Computed values

With BLYP, we obtain for Zn5HgTe6 (zinc mercury telluride) (P3m1) an average electron effective mass of 0.07 m_e.